Computed values

[DFT-HSE06] AlB3P2As2 [No. 156], +2% biaxial strain in the (0001) plane, other dimensions held (remark: doubtful): calculated band gap E_g = 0.32 eV
[DFT-HSE06] LaPt3Al2 [No. 191], +2.25% shear strain between [0001] and [11-20]: calculated band gap E_g = 0.00 eV